Calculated properties

r²SCAN+rVV10 with HSE06 band edges run on antifluorite K2PtCl6 (Fm-3m), O on Cl's site finished: ε(-1/0) − Ev = 2.84 eV, Ec − ε(-1/0) = 0.23 eV
r²SCAN with HSE06 band edges run on wurtzite gallium nitride, C_Ga (remark: further charges may be stable) finished: ε(0/+1) − Ev = 3.17 eV, Ec − ε(0/+1) = 0.03 eV; vs experiment: GaN (P63mc): defect level below the conduction band 0.4 eV (for C, donor, tentatively C on Ga site), defect level below the conduction band 0.4 eV (for C, donor, tentatively Ga site)